r2SCAN+U gives MnMg$_2$SbO$_6$ [P1, #1] a net spin moment of 0.00 Bohr magnetons per atom.
DFT-r2SCAN gives Pd2InAl [P4/mmm] a spectral position of the reflectivity minimum of 580 nm and a dip reflectivity R$_{dip}$ of 41 %.
r2SCAN+rVV10 gives C$_{22}$H$_{16}$N$_6$O$_{10}$Zn [P$\bar{1}$, #2] an effective mass of holes at an angle of 4° to [01$\bar{1}$] of 35 m₀ and an effective mass of holes at an angle of 18° to [111] of 49 m₀.
r2SCAN+rVV10 predicts that C16H8Br6IS12 [P-1] has an imaginary part of the dielectric constant due to interband transitions at 3 eV of 1.8 and an imaginary part of the dielectric constant due to interband transitions at 5 eV of 2.6.
DFT-r2SCAN predicts that Ir$_2$Ni$_8$Mo [P$\bar{1}$, #2] has a local magnetic moment on Mo of -0.06 μB and a local magnetic moment on Ir of 0.39 μB.
DFT-HSE06 predicts that NaCaAlF6·H2O [P21/c] has a computed band gap of 9.09 eV.
DFT-r2SCAN gives Ir$_2$Rh [P$\bar{3}$m1, #164] a L* (CIELAB colour) of 90, a CIE a* of -1, a CIE 1976 b* coordinate of 0.00 and a C* value in CIELAB color space of 1.
DFT-r2SCAN predicts that W$_5$Nb$_5$Ta$_2$ [C2/m, #12] has an atomic volume of 17.0 Å³ per atom.
DFT-r2SCAN predicts that Ca3ZnGa [Cmcm] has a ρ × λ (worst axis) of 20.2 ×10⁻¹⁶ Ω m².
DFT-r2SCAN predicts that the 193Ir Mössbauer effect in Ir$_3$Y$_2$Ge$_5$ [Ibam, #72] has a ⟨δ⟩ relative to Ir metal of -0.02 mm/s.
r2SCAN+rVV10 gives C$_2$H$_9$N$_9$O [P$\bar{1}$, #2] an E_above_hull of 208 meV atom⁻¹, a cohesion energy of 4.07 eV per atom and a density of 1.72 g/cm3.
DFT-r2SCAN gives CoMg$_2$Y [Cmcm, #63] an EFG tensor eigenvalue V$_{zz}$ for Y of 4.95 ×10²¹ V/m², an electric field gradient asymmetry η at the yttrium nucleus of 0.17, an EFG tensor eigenvalue V$_{zz}$ for Mg of -1.21 ×10²¹ V/m², an electric field gradient asymmetry η at the magnesium nucleus of 0.59, a modulus of the magnesium nuclear quadrupole coupling e²Qq/h of 5.82 MHz and a position of the highest-frequency peak in the magnesium NQR spectrum of 1.65 MHz.
r2SCAN shifted to the HSE06 gap predicts that NaSi3As3 [Pbam] has a computed excess of the optical onset over the energy gap of 0.24 eV, a photon energy hν at the 10 per micron onset of direct absorption of 2.61 eV, an absorption coefficient at 589 nm from direct transitions of 0.051 per μm and a photovoltaic efficiency limit of a 0.5 μm film from direct optical transitions of 16.0 %.
DFT-r2SCAN gives Ag$_2$Ti [P4/nmm, #129] a ρ × λ (worst axis) of 13.4 ×10⁻¹⁶ Ω m².
r2SCAN+rVV10 gives C$_{11}$H$_{23}$FeN$_2$SSi$_2$ [P$\bar{1}$, #2] a compression modulus of 10 GPa.
DFT-r2SCAN predicts that ZrH2Po [R3m] has an energy offset between the first and second valence bands of 0.59 eV.
r2SCAN+rVV10 shifted to the HSE06 gap gives PuK$_2$Cl$_4$F$_2$ [C2/m, #12] a static index of refraction (electronic only) of 1.69, an ε$_{inf}$ of 2.86, an index of refraction at 589 nm of 1.72, an optical birefringence (λ → ∞) of 0.110, an optical birefringence at 589 nm of 0.131 and an Abbe number of 30.
DFT-r2SCAN predicts that SnAu$_4$Ag$_5$ [P$\bar{1}$, #2] has a density of states at the Fermi energy of 0.28 per eV per atom.
r2SCAN + spin-orbit coupling predicts that LaRbCs$_2$Cl$_6$ [C2/m, #12] has a valence-band spin splitting of 0.00 meV, a valence-band spin-splitting coefficient α of 0.00 eV Å, a conduction-band spin splitting of 0.00 meV and a conduction-band spin-splitting constant α of 0.00 eV Å.
r2SCAN+rVV10 predicts that C13H22B2N2Zn [P-1] has an EFG tensor eigenvalue V$_{zz}$ for Zn of -1.71 ×10²¹ V/m², an electric field gradient asymmetry η at the zinc nucleus of 0.65, a modulus of the zinc nuclear quadrupole coupling e²Qq/h of 5.05 MHz and a position of the highest-frequency peak in the zinc NQR spectrum of 1.42 MHz.
r2SCAN+rVV10 gives Rb3Pu3TaSe8 [R-3m] a distance between the nearest tantalum and selenium atoms of 2.65 Å, a distance between the nearest plutonium and selenium atoms of 2.90 Å and a distance between the nearest rubidium and selenium atoms of 3.38 Å.
r2SCAN+rVV10 predicts that PtLa$_4$Te$_3$ [Cmmm, #65] has a mean interband ε″ (800–2500 nm) of 15.
r2SCAN+rVV10 gives Rb$_4$PoO [Cmcm, #63] a formation energy of -1.11 eV per atom.
r2SCAN+rVV10 gives Ba$_2$GeSe$_2$S$_2$ [P2$_1$/m, #11] an energy offset between the first and second valence bands of 0.23 eV.
r2SCAN shifted to the HSE06 gap gives Ti$_4$Tl$_2$O$_9$ [C2/m, #12] a photon energy hν at the 1 per micron onset of direct absorption of 4.22 eV, a computed excess of the optical onset over the energy gap of 0.27 eV, a photon energy hν at the 10 per micron onset of direct absorption of 4.46 eV, an absorption coefficient at 589 nm from direct transitions of 0.00 per μm and a photovoltaic efficiency limit of a 0.5 μm film from direct optical transitions of 0.0 %.
DFT-r2SCAN predicts that EuHg [Pm-3m] has a density of states at the Fermi energy of 0.69 per eV per atom.
DFT-r2SCAN gives half-Heusler BiRhTi a formation energy of -0.60 eV per atom.
r2SCAN+rVV10 gives Ba$_6$N$_3$ClF$_2$ [P$\bar{3}$m1, #164] an average net Bader charge per Ba atom of 1.37 e, an average net Bader charge per N atom of -1.85 e, an average net Bader charge per Cl atom of -0.85 e and an average net Bader charge per F atom of -0.90 e.
DFT-r2SCAN predicts that Zr8In [I4/mmm] has a distance between the nearest zirconium and indium atoms of 3.16 Å and a distance between nearest zirconium atoms of 3.16 Å.
DFT-r2SCAN gives ScZnAl [Imma] an atomic volume of 17.2 Å³ per atom.
DFT-r2SCAN gives SnSrLi$_2$S$_4$ [I$\bar{4}$2m, #121] an EFG tensor eigenvalue V$_{zz}$ for Li of 0.21 ×10²¹ V/m², an electric field gradient asymmetry η at the lithium nucleus of 0.00, a modulus of the lithium nuclear quadrupole coupling e²Qq/h of 0.199 MHz, a position of the highest-frequency peak in the lithium NQR spectrum of 0.100 MHz, an EFG tensor eigenvalue V$_{zz}$ for Sr of 0.29 ×10²¹ V/m² and an electric field gradient asymmetry η at the strontium nucleus of 0.00.
DFT-r2SCAN predicts that WNa$_2$O$_2$F$_4$ [Pbcn, #60] has an E_above_hull of 0.0 meV atom⁻¹, a cohesion energy of 4.98 eV per atom, a density of 4.52 g/cm3 and a formation energy with SOC of -2.830 eV per atom.